Computed values

vacancy-compensated Mg-doped Pca2₁ ZrO2, Mg on 3.12% of cation sites and vacancies on 1.56% of O sites, polar-phase (001) in-plane lattice, ε∥ = -3%, this phase in its lowest-energy epitaxial orientation, single quasirandom Zr31MgO63 supercell / HSE06 on r2SCAN+rVV10 geometries (remark: not checked against measurements) / theoretical VBM–CBM gap (counting any defect levels) 5.20 eV
La-doped monoclinic HfO2 (P21/c) with La on 12.5% of cation sites and charge-compensating vacancies on 3.12% of O sites, polar-phase (111) in-plane lattice, ε∥ = +2%, this phase in its lowest-energy epitaxial orientation, single quasirandom Hf28La4O62 supercell / DFT (LDA) (remark: not checked against measurements) / theoretical VBM–CBM gap (counting any defect levels) 3.70 eV
perovskite-type SrTiO3 in which zirconium replaces 3 of the titanium atoms in 8 formula units, one SQS realization, zero-stress geometry, s.g. P1 / DFT-PBEsol (remark: not checked against measurements) / theoretical VBM–CBM gap 2.49 eV
rutile-type TiO2 with 1 Sn substituted for Ti per 8 formula units, (101) thin film commensurately strained to RuO2, film space group P-1 / HSE06 on r2SCAN+rVV10 geometries (remark: not checked against measurements; for one orientation of the dopants) / theoretical VBM–CBM gap 3.60 eV
t-HfO2:La (P42/nmc) with 6.25% La on the cation sublattice and 1.56% charge-compensating V_O on the O sublattice, polar-phase (111) in-plane lattice, ε∥ = -2%, this phase in its lowest-energy epitaxial orientation, single quasirandom Hf30La2O63 supercell / HSE06 on r2SCAN+rVV10 geometries (remark: not checked against measurements; the tetragonal cell is distorted, and is tetragonal only on average) / theoretical VBM–CBM gap (counting any defect levels) 5.79 eV
vacancy-compensated Ca-doped Pca2₁ ZrO2, Ca on 3.12% of cation sites and vacancies on 1.56% of O sites, (111)-oriented film at -3% biaxial strain, single Zr31CaO63 special quasirandom structure, lowest unconstrained polarization-switching path found for 32 formula units / HSE06 on r2SCAN+rVV10 geometries / theoretical VBM–CBM gap (at the transition state) 5.17 eV
polar orthorhombic (Pca21) HfO2 with Al on 6.25% of the cation sites, Y on 6.25% of the cation sites and compensating vacancies on 3.12% of the O sites, stress-free, one quasi-random Hf28Al2Y2O62 cell / HSE06 on r2SCAN+rVV10 geometries (remark: not checked against measurements; the polar phase is strongly distorted) / theoretical VBM–CBM gap (counting any defect levels) 5.77 eV
stack of MoS2, MoS2 and WS2 (bottom to top) in AbA CaC BcB stacking, sites labeled bottom to top, uppercase for anions and lowercase for cations, strained to the same lattice parameter / optB86b-vdW (remark: not checked against measurements) / theoretical VBM–CBM gap 1.14 eV
(10-10)-plane 180° domain wall of wz-CuI, IDB* wall with zigzag geometry / HSE06 on r2SCAN+rVV10 geometries (remark: not checked against measurements; small changes of the gap are unreliable) / theoretical VBM–CBM gap (of a single domain, on the supercell's k-mesh) 2.64 eV / theoretical VBM–CBM gap (with the walls, on the supercell's k-mesh) 2.60 eV / valence band maximum referenced to the monodomain VBM -0.06 eV / conduction band minimum relative to that of a single domain -0.09 eV
Hf0.5Zr0.5O2 in the polar orthorhombic Pca2_1 phase, (101) film, +3% biaxial strain, one Hf16Zr16O64 SQS / HSE06 on r2SCAN+rVV10 geometries (remark: not checked against measurements) / theoretical VBM–CBM gap 5.56 eV
t-Hf0.5Zr0.5O2:Cd (P42/nmc) with 6.25% Cd on the cation sublattice and 3.12% charge-compensating V_O on the O sublattice, zero external stress, random alloy modelled by one Hf15Zr15Cd2O62 SQS / DFT-HSE06 (remark: not checked against measurements; the tetragonal cell is distorted, and is tetragonal only on average) / theoretical VBM–CBM gap (counting any defect levels) 5.19 eV
w-AlN with 6.25% Hf and 2.08% compensating vacancies on the cation sublattice, (0001) film, -2% biaxial strain, one Al44Hf3N48 SQS / DFT-r2SCAN (remark: the same calculation in HSE06 missed its lab check) / theoretical VBM–CBM gap (counting any defect levels) 3.19 eV
GaN in the flat-layer P6_3/mmc-type hexagonal structure (planarity imposed), 16.7% of cation sites occupied by B, Ga40B8N48 SQS supercell, one configuration, coherent with wurtzite (0001) at -1% biaxial strain / DFT (LDA) (remark: the same calculation in HSE06 missed its lab check) / theoretical VBM–CBM gap (counting any defect levels) 2.25 eV
wurtzite-type AlN with boron on 25% of the cation sites, filling adjoining basal planes sequentially, no external stress, supercell composition Al36B12N48 / DFT-HSE06 (remark: this method missed its lab check) / theoretical VBM–CBM gap (counting any defect levels) 4.77 eV
wz-AlN with a cation-site In concentration of 8.33%, (0001)-oriented film at -1% biaxial strain, single Al44In4N48 special quasirandom structure, lowest unconstrained polarization-switching path found for 48 formula units / HSE06 on r2SCAN+rVV10 geometries / theoretical VBM–CBM gap (at the transition state) 4.33 eV
wz-ZnO with a cation-site Be concentration of 25%, (0001) film, -1% biaxial strain, one Zn36Be12O48 SQS / HSE06 on r2SCAN+rVV10 geometries (remark: this method missed its lab check) / theoretical VBM–CBM gap (counting any defect levels) 3.42 eV
tetragonal (P42/nmc) HfO2 with Ni on 3.12% of the cation sites and compensating vacancies on 1.56% of the O sites, stress-free, one quasi-random Hf31NiO63 cell / DFT-PBEsol (remark: not checked against measurements; the tetragonal cell is distorted, and is tetragonal only on average) / theoretical VBM–CBM gap (counting any defect levels) 1.50 eV
rock-salt MgO with 4 Be for Mg in 16 formula units, one quasi-random cell, (001) film at +1% biaxial strain, space group P1 / DD-PBE0 on r2SCAN+rVV10 geometries (remark: not checked against measurements) / theoretical VBM–CBM gap 7.81 eV
antipolar orthorhombic (Pbca) HfO2 with Yb on 6.25% of the cation sites and compensating vacancies on 1.56% of the O sites, stress-free, one quasi-random Hf30Yb2O63 cell / HSE06 on r2SCAN+rVV10 geometries (remark: not checked against measurements; 4f levels left out) / theoretical VBM–CBM gap (counting any defect levels) 5.05 eV
B1-phase ZnO with Na occupying 25% and Ga occupying 25% of cation sites, zero external stress, random alloy modelled by one Zn24Na12Ga12O48 SQS / HSE06 on r2SCAN+rVV10 geometries (remark: this method missed its lab check) / theoretical VBM–CBM gap (counting any defect levels) 3.29 eV
rock salt Ga0.75Sc0.25N with compensating vacancies on 2.08% of the cation sites and compensating vacancies on 2.08% of the N sites, zero external stress, random alloy modelled by one Ga35Sc12N47 SQS / DFT (LDA) (remark: the same calculation in HSE06 missed its lab check) / theoretical VBM–CBM gap (counting any defect levels) 1.40 eV
Lu,Ta co-doped antipolar orthorhombic Pbca HfO2 with 3.12% Lu and 3.12% Ta on the cation sites, zero external stress, random alloy modelled by one Hf30LuTaO64 SQS / r2SCAN+rVV10 (remark: not checked against measurements) / theoretical VBM–CBM gap (counting any defect levels) 4.26 eV
Pbcn-phase HfO2 with Mg substituting 3.12% of the cations, compensated by O vacancies at 1.56% of O sites, polar-phase (001) in-plane lattice, ε∥ = -3%, this phase in its lowest-energy epitaxial orientation, single quasirandom Hf31MgO63 supercell / HSE06 on r2SCAN+rVV10 geometries (remark: not checked against measurements) / theoretical VBM–CBM gap (counting any defect levels) 5.47 eV
a 5-layer stack of MoS2 in AbA BcB AbA CaC AbA stacking, sites lettered from the bottom, anions in capitals / HSE06 on r2SCAN+rVV10 geometries (remark: not checked against measurements) / theoretical VBM–CBM gap 1.48 eV